Simulation summary

We ran PBEsol on Hg3S2Se (P63mc) (at 2 GPa) and found that its reflectance at 589 nm is 28.92 %, its refractive index at 589 nm is 3.131, its extinction coefficient at 589 nm is 0.744, its refractive index at 193 nm is 2.015 and its extinction coefficient at 193 nm is 2.119.
When Cu2MgGeS2Se2 (C2) is calculated with TASK, the mean electron mass is 0.28 m_e.
We ran HISS on MnFe2Co4Pt2 (P3m1) (+2% biaxial strain in the (0001) plane, other dimensions held) and found that its theoretical band gap is 0.00 eV.
When Na2SnBr4 (Cmmm, No. 65) is calculated with WC (remark: without LO-TO splitting), the top optical phonon is 196 cm-1.